At the PBEsol level, a neutral Pd-on-Ir antisite in IrPdNi2Si2 (space group P4mm) (24-atom cell, from the pure elements) shows an E_f of -0.70 eV.
At the vdW-DF2 level, a N_i (q = 0) center in Ti4SnTe8 (space group R-3m) (26 atoms per supercell) (remark: doubtful: the moment doesn't fit the electron count, so bands are partly filled on this k-mesh) shows a calculated electronic gap between occupied and empty levels of 0.000 eV.